Simulation summary

* freestanding polar orthorhombic (Pmn2_1) HfO<sub>2</sub> (011) slab with 5 cation layers, indices based on a 3.4 × 5.1 × 3.8 Å unit cell, +1.5% in-plane biaxial strain, no adsorbates: LDA on r2SCAN+rVV10 geometries (remark: not checked against measurements; it may have no barrier to the lower form; only metastable) vacuum level (VL) offset of the +P face with respect to the −P face 0.00 eV
* Si<sub>0.5</sub>Ge<sub>0.5</sub>(100) (2×1) reconstruction with one H on each atom of the dimers, etch step H(g) → H (on its neighbour Si), with the surface's Ge-Si parted (the first reaction of H• near the Ge-Si back bond of (*Si)2(*SiH)GeH), near the site: one Si atom starts bonded to Si at 2.35, Ge at 2.38, Ge at 2.40, Ge at 2.41 Å, 1.22 nm² cell: HSE06-D3(BJ)//r2SCAN+rVV10 (remark: not checked against measurements; one random arrangement of the alloy) reaction energy from the separated reactants to the product -1.07 eV